Computed values

When GaAlN2 [Pmc21] (-3% biaxial strain in the (001) plane, other dimensions held) is calculated with DFT-r2SCAN, the energy relative to the unstrained cell is 34.48 meV/atom and the mean in-plane stress, positive in tension is -17.66 GPa. When Al1 In3 N1 P3 [Cm] (+5.4% shear strain between [001] and [010]) is calculated with DFT-PBEsol, the energy relative to the unstrained cell is 7.446 meV/atom and the shear stress is 2.115 GPa. When Ge1 S2 Se6 Sn3 [P3m1] (-1.2% uniaxial strain along [1-100]) is calculated with SevenNet-0+D3(BJ) (machine-learned potential), the energy relative to the unstrained cell is 0.757 meV/atom and the uniaxial stress, positive in tension is -0.820 GPa. We ran DFT-r2SCAN on strontium monotelluride [P6_3/mmc] (+2.4% uniaxial strain along [11-20]) and found that its energy relative to the unstrained cell is 2.900 meV/atom and its uniaxial stress, positive in tension is 1.034 GPa.